Calculated properties

r2SCAN + Boltzmann transport with a constant mean free path predicts that the lutetium cobalt carbide LuCoC2 in Amm2 (crystal structure from r²SCAN, cell edges a, b, c in order of increasing length) (remark: not checked against measurements) has a transverse orbital magnetoresistance Δρ/ρ (averaged over three axes, with field times mean free path at 100 T nm) of 1.1 %, a transverse orbital magnetoresistance Δρ/ρ (averaged over three axes, with field times mean free path at 1000 T nm) of 35 %, a longitudinal orbital magnetoresistance Δρ/ρ (averaged over three axes, with field times mean free path at 100 T nm) of 0.47 % and a longitudinal orbital magnetoresistance Δρ/ρ (averaged over three axes, with field times mean free path at 1000 T nm) of 11 %. LAK + Boltzmann transport with a constant mean free path gives SrAuCd intermetallic in Pnma (at the r2SCAN equilibrium geometry, lattice constants ordered b < a < c) (remark: not checked against measurements) a transverse orbital magnetoresistance Δρ/ρ (averaged over three axes, with field times mean free path at 100 T nm) of 2.6 %, a transverse orbital magnetoresistance Δρ/ρ (averaged over three axes, with field times mean free path at 1000 T nm) of 53 %, a longitudinal orbital magnetoresistance Δρ/ρ (averaged over three axes, with field times mean free path at 100 T nm) of 1.2 % and a longitudinal orbital magnetoresistance Δρ/ρ (averaged over three axes, with field times mean free path at 1000 T nm) of 20 %. r2SCAN + Boltzmann transport with a constant mean free path predicts that MoP4 (molybdenum tetraphosphide) in C2/c (structure optimized with r2SCAN, axes chosen so that b > c > a) (remark: not checked against measurements; its Fermi surface is small, so slight doping could change this greatly) has a transverse orbital magnetoresistance Δρ/ρ (averaged over three axes, with field times mean free path at 100 T nm) of 3.4 %, a transverse orbital magnetoresistance Δρ/ρ (averaged over three axes, with field times mean free path at 1000 T nm) of 170 %, a longitudinal orbital magnetoresistance Δρ/ρ (averaged over three axes, with field times mean free path at 100 T nm) of 0.73 % and a longitudinal orbital magnetoresistance Δρ/ρ (averaged over three axes, with field times mean free path at 1000 T nm) of 8.6 %. LAK + Boltzmann transport with a constant mean free path predicts that the strontium nickel silicide SrNiSi3 in I4mm (geometry optimized at the r²SCAN level) (remark: not checked against measurements) has a transverse orbital magnetoresistance Δρ/ρ (averaged over three axes, with field times mean free path at 100 T nm) of 1.3 %, a transverse orbital magnetoresistance Δρ/ρ (averaged over three axes, with field times mean free path at 1000 T nm) of 33 %, a longitudinal orbital magnetoresistance Δρ/ρ (averaged over three axes, with field times mean free path at 100 T nm) of 0.59 % and a longitudinal orbital magnetoresistance Δρ/ρ (averaged over three axes, with field times mean free path at 1000 T nm) of 13 %. PBEsol + Boltzmann transport with a constant mean free path gives the palladium bismuth sulfide Pd3Bi2S2 in I2_13 (geometry optimized at the r²SCAN level) (remark: not checked against measurements) a transverse orbital magnetoresistance Δρ/ρ (averaged over three axes, with field times mean free path at 100 T nm) of 0.94 %, a transverse orbital magnetoresistance Δρ/ρ (averaged over three axes, with field times mean free path at 1000 T nm) of 41 %, a longitudinal orbital magnetoresistance Δρ/ρ (averaged over three axes, with field times mean free path at 100 T nm) of 0.54 % and a longitudinal orbital magnetoresistance Δρ/ρ (averaged over three axes, with field times mean free path at 1000 T nm) of 19 %. r2SCAN with spin–orbit coupling + Boltzmann transport with a constant mean free path predicts that Li4Ba3Bi4 in Immm (r2SCAN structure, axes a < b < c) (remark: not checked against measurements; without dispersion, so weakly bound layers or chains may lie too far apart) has a transverse orbital magnetoresistance Δρ/ρ (averaged over three axes, with field times mean free path at 100 T nm) of 2.2 %, a transverse orbital magnetoresistance Δρ/ρ (averaged over three axes, with field times mean free path at 1000 T nm) of 100 %, a longitudinal orbital magnetoresistance Δρ/ρ (averaged over three axes, with field times mean free path at 100 T nm) of 0.49 % and a longitudinal orbital magnetoresistance Δρ/ρ (averaged over three axes, with field times mean free path at 1000 T nm) of 7.4 %. HSE06 + Boltzmann transport with a constant mean free path predicts that AuCu3-type lanthanum tristannide (geometry optimized at the r²SCAN level) (remark: not checked against measurements) has a transverse orbital magnetoresistance Δρ/ρ (averaged over three axes, with field times mean free path at 100 T nm) of 2.5 %, a transverse orbital magnetoresistance Δρ/ρ (averaged over three axes, with field times mean free path at 1000 T nm) of 53 %, a longitudinal orbital magnetoresistance Δρ/ρ (averaged over three axes, with field times mean free path at 100 T nm) of 1.6 % and a longitudinal orbital magnetoresistance Δρ/ρ (averaged over three axes, with field times mean free path at 1000 T nm) of 23 %. LAK + Boltzmann transport with a constant mean free path gives the zirconium tin selenide Zr5Sn3Se in P6_3/mcm (geometry optimized at the r²SCAN level) (remark: not checked against measurements) a transverse orbital magnetoresistance Δρ/ρ (averaged over three axes, with field times mean free path at 100 T nm) of 2.8 %, a transverse orbital magnetoresistance Δρ/ρ (averaged over three axes, with field times mean free path at 1000 T nm) of 74 %, a longitudinal orbital magnetoresistance Δρ/ρ (averaged over three axes, with field times mean free path at 100 T nm) of 1.2 % and a longitudinal orbital magnetoresistance Δρ/ρ (averaged over three axes, with field times mean free path at 1000 T nm) of 28 %. r2SCAN with spin–orbit coupling + Boltzmann transport with a constant mean free path predicts that Pd3As in I-4 (r2SCAN structure) (remark: not checked against measurements) has a transverse orbital magnetoresistance Δρ/ρ (averaged over three axes, with field times mean free path at 100 T nm) of 3.0 %, a transverse orbital magnetoresistance Δρ/ρ (averaged over three axes, with field times mean free path at 1000 T nm) of 85 %, a longitudinal orbital magnetoresistance Δρ/ρ (averaged over three axes, with field times mean free path at 100 T nm) of 1.2 % and a longitudinal orbital magnetoresistance Δρ/ρ (averaged over three axes, with field times mean free path at 1000 T nm) of 27 %. r2SCAN with spin–orbit coupling + Boltzmann transport with a constant mean free path gives TiPt8 intermetallic in I4/mmm (geometry optimized at the r²SCAN level) (remark: not checked against measurements) a transverse orbital magnetoresistance Δρ/ρ (averaged over three axes, with field times mean free path at 100 T nm) of 1.8 %, a transverse orbital magnetoresistance Δρ/ρ (averaged over three axes, with field times mean free path at 1000 T nm) of 52 %, a longitudinal orbital magnetoresistance Δρ/ρ (averaged over three axes, with field times mean free path at 100 T nm) of 0.72 % and a longitudinal orbital magnetoresistance Δρ/ρ (averaged over three axes, with field times mean free path at 1000 T nm) of 12 %. r2SCAN + Boltzmann transport with a constant mean free path predicts that ZrSb2 in Pnnm (r2SCAN structure, axes c < a < b) (remark: not checked against measurements) has a transverse orbital magnetoresistance Δρ/ρ (averaged over three axes, with field times mean free path at 100 T nm) of 3.3 %, a transverse orbital magnetoresistance Δρ/ρ (averaged over three axes, with field times mean free path at 1000 T nm) of 95 %, a longitudinal orbital magnetoresistance Δρ/ρ (averaged over three axes, with field times mean free path at 100 T nm) of 1.1 % and a longitudinal orbital magnetoresistance Δρ/ρ (averaged over three axes, with field times mean free path at 1000 T nm) of 16 %. r2SCAN with spin–orbit coupling + Boltzmann transport with a constant mean free path gives PtBi2 in Pbca (r2SCAN structure, axes a < b < c) (remark: not checked against measurements; without dispersion, so weakly bound layers or chains may lie too far apart) a transverse orbital magnetoresistance Δρ/ρ (averaged over three axes, with field times mean free path at 100 T nm) of 4.3 %, a transverse orbital magnetoresistance Δρ/ρ (averaged over three axes, with field times mean free path at 1000 T nm) of 120 %, a longitudinal orbital magnetoresistance Δρ/ρ (averaged over three axes, with field times mean free path at 100 T nm) of 1.2 % and a longitudinal orbital magnetoresistance Δρ/ρ (averaged over three axes, with field times mean free path at 1000 T nm) of 14 %. r2SCAN + Boltzmann transport with a constant mean free path predicts that the scandium nickel silicide Sc3Ni2Si3 in Cmcm (crystal structure from r²SCAN, cell edges a, b, c in order of increasing length) (remark: not checked against measurements) has a transverse orbital magnetoresistance Δρ/ρ (averaged over three axes, with field times mean free path at 100 T nm) of 0.71 %, a transverse orbital magnetoresistance Δρ/ρ (averaged over three axes, with field times mean free path at 1000 T nm) of 21 %, a longitudinal orbital magnetoresistance Δρ/ρ (averaged over three axes, with field times mean free path at 100 T nm) of 0.19 % and a longitudinal orbital magnetoresistance Δρ/ρ (averaged over three axes, with field times mean free path at 1000 T nm) of 4.5 %. HSE06 + Boltzmann transport with a constant mean free path predicts that CsHg intermetallic in P-1 (crystal structure from r²SCAN, cell edges a, b, c in order of increasing length) (remark: not checked against measurements) has a transverse orbital magnetoresistance Δρ/ρ (averaged over three axes, with field times mean free path at 100 T nm) of 3.0 %, a transverse orbital magnetoresistance Δρ/ρ (averaged over three axes, with field times mean free path at 1000 T nm) of 62 %, a longitudinal orbital magnetoresistance Δρ/ρ (averaged over three axes, with field times mean free path at 100 T nm) of 1.7 % and a longitudinal orbital magnetoresistance Δρ/ρ (averaged over three axes, with field times mean free path at 1000 T nm) of 29 %. LAK + Boltzmann transport with a constant mean free path gives Sc2Ir5SiB2 in P4/mbm (geometry optimized at the r²SCAN level) (remark: not checked against measurements) a transverse orbital magnetoresistance Δρ/ρ (averaged over three axes, with field times mean free path at 100 T nm) of 1.8 %, a transverse orbital magnetoresistance Δρ/ρ (averaged over three axes, with field times mean free path at 1000 T nm) of 38 %, a longitudinal orbital magnetoresistance Δρ/ρ (averaged over three axes, with field times mean free path at 100 T nm) of 1.5 % and a longitudinal orbital magnetoresistance Δρ/ρ (averaged over three axes, with field times mean free path at 1000 T nm) of 29 %. LAK + Boltzmann transport with a constant mean free path gives the scandium ruthenium carbide ScRu3C in Pm-3m (geometry optimized at the r²SCAN level) (remark: not checked against measurements) a transverse orbital magnetoresistance Δρ/ρ (averaged over three axes, with field times mean free path at 100 T nm) of 0.51 %, a transverse orbital magnetoresistance Δρ/ρ (averaged over three axes, with field times mean free path at 1000 T nm) of 26 %, a longitudinal orbital magnetoresistance Δρ/ρ (averaged over three axes, with field times mean free path at 100 T nm) of 0.041 % and a longitudinal orbital magnetoresistance Δρ/ρ (averaged over three axes, with field times mean free path at 1000 T nm) of 0.83 %. r2SCAN + Boltzmann transport with a constant mean free path gives 1T-palladium ditelluride (geometry optimized at the r²SCAN level) (remark: not checked against measurements; without dispersion, so weakly bound layers or chains may lie too far apart) a transverse orbital magnetoresistance Δρ/ρ (averaged over three axes, with field times mean free path at 100 T nm) of 2.1 %, a transverse orbital magnetoresistance Δρ/ρ (averaged over three axes, with field times mean free path at 1000 T nm) of 57 %, a longitudinal orbital magnetoresistance Δρ/ρ (averaged over three axes, with field times mean free path at 100 T nm) of 1.6 % and a longitudinal orbital magnetoresistance Δρ/ρ (averaged over three axes, with field times mean free path at 1000 T nm) of 44 %. PBEsol + Boltzmann transport with a constant mean free path gives delta-Ni2Al3 in P-3m1 (geometry optimized at the r²SCAN level) (remark: not checked against measurements) a transverse orbital magnetoresistance Δρ/ρ (averaged over three axes, with field times mean free path at 100 T nm) of 0.74 %, a transverse orbital magnetoresistance Δρ/ρ (averaged over three axes, with field times mean free path at 1000 T nm) of 23 %, a longitudinal orbital magnetoresistance Δρ/ρ (averaged over three axes, with field times mean free path at 100 T nm) of 0.32 % and a longitudinal orbital magnetoresistance Δρ/ρ (averaged over three axes, with field times mean free path at 1000 T nm) of 6.6 %. HSE06 + Boltzmann transport with a constant mean free path gives the niobium nickel germanide NbNiGe in Pnma (at the r2SCAN equilibrium geometry, lattice constants ordered b < a < c) (remark: not checked against measurements) a transverse orbital magnetoresistance Δρ/ρ (averaged over three axes, with field times mean free path at 100 T nm) of 2.0 %, a transverse orbital magnetoresistance Δρ/ρ (averaged over three axes, with field times mean free path at 1000 T nm) of 41 %, a longitudinal orbital magnetoresistance Δρ/ρ (averaged over three axes, with field times mean free path at 100 T nm) of 1.2 % and a longitudinal orbital magnetoresistance Δρ/ρ (averaged over three axes, with field times mean free path at 1000 T nm) of 21 %. HSE06 + Boltzmann transport with a constant mean free path gives MAX-phase Ti2GeC (geometry optimized at the r²SCAN level) (remark: not checked against measurements) a transverse orbital magnetoresistance Δρ/ρ (averaged over three axes, with field times mean free path at 100 T nm) of 0.73 %, a transverse orbital magnetoresistance Δρ/ρ (averaged over three axes, with field times mean free path at 1000 T nm) of 21 %, a longitudinal orbital magnetoresistance Δρ/ρ (averaged over three axes, with field times mean free path at 100 T nm) of 0.24 % and a longitudinal orbital magnetoresistance Δρ/ρ (averaged over three axes, with field times mean free path at 1000 T nm) of 5.8 %. PBEsol + Boltzmann transport with a constant mean free path gives La5Pb3P in P63/mcm (r2SCAN structure) (remark: not checked against measurements; its Fermi surface is small, so slight doping could change this greatly) a transverse orbital magnetoresistance Δρ/ρ (averaged over three axes, with field times mean free path at 100 T nm) of 7.3 %, a transverse orbital magnetoresistance Δρ/ρ (averaged over three axes, with field times mean free path at 1000 T nm) of 180 %, a longitudinal orbital magnetoresistance Δρ/ρ (averaged over three axes, with field times mean free path at 100 T nm) of 2.7 % and a longitudinal orbital magnetoresistance Δρ/ρ (averaged over three axes, with field times mean free path at 1000 T nm) of 32 %. r2SCAN with spin–orbit coupling + Boltzmann transport with a constant mean free path predicts that the platinum thallium phosphide Pt5TlP in P4/mmm (geometry optimized at the r²SCAN level) (remark: not checked against measurements) has a transverse orbital magnetoresistance Δρ/ρ (averaged over three axes, with field times mean free path at 100 T nm) of 1.0 %, a transverse orbital magnetoresistance Δρ/ρ (averaged over three axes, with field times mean free path at 1000 T nm) of 41 %, a longitudinal orbital magnetoresistance Δρ/ρ (averaged over three axes, with field times mean free path at 100 T nm) of 0.27 % and a longitudinal orbital magnetoresistance Δρ/ρ (averaged over three axes, with field times mean free path at 1000 T nm) of 11 %. r2SCAN with spin–orbit coupling + Boltzmann transport with a constant mean free path gives ZrSn2 in Fddd (r2SCAN structure, axes a < b < c) (remark: not checked against measurements) a transverse orbital magnetoresistance Δρ/ρ (averaged over three axes, with field times mean free path at 100 T nm) of 0.97 %, a transverse orbital magnetoresistance Δρ/ρ (averaged over three axes, with field times mean free path at 1000 T nm) of 33 %, a longitudinal orbital magnetoresistance Δρ/ρ (averaged over three axes, with field times mean free path at 100 T nm) of 0.38 % and a longitudinal orbital magnetoresistance Δρ/ρ (averaged over three axes, with field times mean free path at 1000 T nm) of 12 %. r2SCAN with spin–orbit coupling + Boltzmann transport with a constant mean free path gives the zirconium arsenide Zr3As2 in Pnma (r2SCAN-optimized geometry with lattice parameters b < c < a) (remark: not checked against measurements) a transverse orbital magnetoresistance Δρ/ρ (averaged over three axes, with field times mean free path at 100 T nm) of 5.7 %, a transverse orbital magnetoresistance Δρ/ρ (averaged over three axes, with field times mean free path at 1000 T nm) of 110 %, a longitudinal orbital magnetoresistance Δρ/ρ (averaged over three axes, with field times mean free path at 100 T nm) of 2.1 % and a longitudinal orbital magnetoresistance Δρ/ρ (averaged over three axes, with field times mean free path at 1000 T nm) of 25 %. r2SCAN + Boltzmann transport with a constant mean free path gives TaNiTe2 in Pmna (r2SCAN structure, axes c < b < a) (remark: not checked against measurements; without dispersion, so weakly bound layers or chains may lie too far apart) a transverse orbital magnetoresistance Δρ/ρ (averaged over three axes, with field times mean free path at 100 T nm) of 2.7 %, a transverse orbital magnetoresistance Δρ/ρ (averaged over three axes, with field times mean free path at 1000 T nm) of 63 %, a longitudinal orbital magnetoresistance Δρ/ρ (averaged over three axes, with field times mean free path at 100 T nm) of 0.62 % and a longitudinal orbital magnetoresistance Δρ/ρ (averaged over three axes, with field times mean free path at 1000 T nm) of 10 %. PBEsol + Boltzmann transport with a constant mean free path predicts that the barium magnesium iridium germanide Ba2MgIr4Ge4 in Cmcm (at the r2SCAN equilibrium geometry, lattice constants ordered b < a < c) (remark: not checked against measurements) has a transverse orbital magnetoresistance Δρ/ρ (averaged over three axes, with field times mean free path at 100 T nm) of 3.6 %, a transverse orbital magnetoresistance Δρ/ρ (averaged over three axes, with field times mean free path at 1000 T nm) of 99 %, a longitudinal orbital magnetoresistance Δρ/ρ (averaged over three axes, with field times mean free path at 100 T nm) of 2.1 % and a longitudinal orbital magnetoresistance Δρ/ρ (averaged over three axes, with field times mean free path at 1000 T nm) of 34 %. PBEsol + Boltzmann transport with a constant mean free path predicts that TiAl3-type TaPd3 (geometry optimized at the r²SCAN level) (remark: not checked against measurements) has a transverse orbital magnetoresistance Δρ/ρ (averaged over three axes, with field times mean free path at 100 T nm) of 0.26 %, a transverse orbital magnetoresistance Δρ/ρ (averaged over three axes, with field times mean free path at 1000 T nm) of 15 %, a longitudinal orbital magnetoresistance Δρ/ρ (averaged over three axes, with field times mean free path at 100 T nm) of 0.19 % and a longitudinal orbital magnetoresistance Δρ/ρ (averaged over three axes, with field times mean free path at 1000 T nm) of 13 %. HSE06 + Boltzmann transport with a constant mean free path gives the tin arsenide Sn4As3 in R-3m (geometry optimized at the r²SCAN level) (remark: not checked against measurements; without dispersion, so weakly bound layers or chains may lie too far apart) a transverse orbital magnetoresistance Δρ/ρ (averaged over three axes, with field times mean free path at 100 T nm) of 4.6 %, a transverse orbital magnetoresistance Δρ/ρ (averaged over three axes, with field times mean free path at 1000 T nm) of 95 %, a longitudinal orbital magnetoresistance Δρ/ρ (averaged over three axes, with field times mean free path at 100 T nm) of 2.4 % and a longitudinal orbital magnetoresistance Δρ/ρ (averaged over three axes, with field times mean free path at 1000 T nm) of 47 %. r2SCAN + Boltzmann transport with a constant mean free path gives Nb5Ni4P4 in I4/m (r2SCAN structure) (remark: not checked against measurements) a transverse orbital magnetoresistance Δρ/ρ (averaged over three axes, with field times mean free path at 100 T nm) of 2.6 %, a transverse orbital magnetoresistance Δρ/ρ (averaged over three axes, with field times mean free path at 1000 T nm) of 64 %, a longitudinal orbital magnetoresistance Δρ/ρ (averaged over three axes, with field times mean free path at 100 T nm) of 1.3 % and a longitudinal orbital magnetoresistance Δρ/ρ (averaged over three axes, with field times mean free path at 1000 T nm) of 24 %. r2SCAN with spin–orbit coupling + Boltzmann transport with a constant mean free path gives the niobium nickel boride NbNiB2 in Pnma (at the r2SCAN equilibrium geometry, lattice constants ordered b < a < c) (remark: not checked against measurements) a transverse orbital magnetoresistance Δρ/ρ (averaged over three axes, with field times mean free path at 100 T nm) of 3.1 %, a transverse orbital magnetoresistance Δρ/ρ (averaged over three axes, with field times mean free path at 1000 T nm) of 70 %, a longitudinal orbital magnetoresistance Δρ/ρ (averaged over three axes, with field times mean free path at 100 T nm) of 0.59 % and a longitudinal orbital magnetoresistance Δρ/ρ (averaged over three axes, with field times mean free path at 1000 T nm) of 9.1 %. r2SCAN with spin–orbit coupling + Boltzmann transport with a constant mean free path gives Li3Zn2Sn4 intermetallic in P6_3/mmc (geometry optimized at the r²SCAN level) (remark: not checked against measurements) a transverse orbital magnetoresistance Δρ/ρ (averaged over three axes, with field times mean free path at 100 T nm) of 5.0 %, a transverse orbital magnetoresistance Δρ/ρ (averaged over three axes, with field times mean free path at 1000 T nm) of 130 %, a longitudinal orbital magnetoresistance Δρ/ρ (averaged over three axes, with field times mean free path at 100 T nm) of 0.80 % and a longitudinal orbital magnetoresistance Δρ/ρ (averaged over three axes, with field times mean free path at 1000 T nm) of 8.8 %. PBEsol + Boltzmann transport with a constant mean free path gives nickeline (nickel monoarsenide) in P6_3/mmc (geometry optimized at the r²SCAN level) (remark: not checked against measurements; the lattice has imaginary phonons at 295 K in one or more functionals) a transverse orbital magnetoresistance Δρ/ρ (averaged over three axes, with field times mean free path at 100 T nm) of 0.90 %, a transverse orbital magnetoresistance Δρ/ρ (averaged over three axes, with field times mean free path at 1000 T nm) of 25 %, a longitudinal orbital magnetoresistance Δρ/ρ (averaged over three axes, with field times mean free path at 100 T nm) of 0.50 % and a longitudinal orbital magnetoresistance Δρ/ρ (averaged over three axes, with field times mean free path at 1000 T nm) of 11 %.